Crystal & System & Method & Remark & Thermochemical threshold E$_{th}$(0 K) [eV] \\
\hline
dissociative ionization of gaseous B(NH$_{3}$) to B + NH$_{3}$⁺ + 2 e⁻ by electron impact & - & B2GP-PLYP-D3(BJ)//ωB97X-D3(BJ) & not checked against measurements; the neutral has a lower form & 10.56 \\
dissociative electron attachment to gas-phase SiH$_{2}$(NCO) yielding H⁻ and SiH(NCO) & - & B2GP-PLYP-D3(BJ)//ωB97X-D3(BJ) & not checked against measurements & 2.03 \\
the gas-phase dissociative electron attachment e⁻ + GeEtCl → GeEt⁻ + Cl & - & r²SCAN-D4//ωB97X-D3(BJ) & not checked against measurements & 3.17 \\
gas-phase dissociative ionization e⁻ + PH2Me → PH2⁺ + CH3 + 2 e⁻ & - & ωB97M-V//ωB97X-D3(BJ) & not checked against measurements & 12.74 \\
gas-phase dissociative ionization e⁻ + MoCl(PMe3) → Mo(PMe3)⁺ + Cl + 2 e⁻ & - & PBE0-D3(BJ)//ωB97X-D3(BJ) & not checked against measurements & 9.90 \\
dissociative electron attachment to gas-phase GaI$_{2}$ yielding I⁻ and GaI & - & CCSD(T)//ωB97X-D3(BJ) & not checked against measurements & -1.97 \\
gas-phase ion-pair formation e⁻ + WO2Me → WO2⁻ + CH3⁺ + e⁻ & - & PBE0-D3(BJ)//ωB97X-D3(BJ) & not checked against measurements & 11.33 \\
electron-impact fragmentation of RhH(CO) gas into the cation Rh(CO)⁺ and the atomic anion H⁻ & - & r²SCAN-D4//ωB97X-D3(BJ) & not checked against measurements & 10.18 \\
gas-phase ion-pair formation e⁻ + Li(Me-amd) → Li⁺ + Me-amd⁻ + e⁻ & Me-amd: N,N'-dimethylacetamidinato & B2GP-PLYP-D3(BJ)//ωB97X-D3(BJ) & not checked against measurements & 7.53 \\
dissociative electron attachment to gas-phase Sn(OAc)$_{2}$ yielding rearranged Sn(OAc)⁻ and OAc & - & ωB97M-V//ωB97X-D3(BJ) & not checked against measurements & 3.50 \\
SiBr⁻ formation by electron attachment to gas-phase SiClBr with loss of a neutral chlorine atom & - & CCSD(T)//ωB97X-D3(BJ) & not checked against measurements & 2.99 \\
gas-phase ion-pair formation e⁻ + ZnH(hmds) → ZnH⁻ + hmds⁺ (rearranged) + e⁻ & hmds: bis(trimethylsilyl)amido & PBE0-D3(BJ)//ωB97X-D3(BJ) & not checked against measurements & 8.73 \\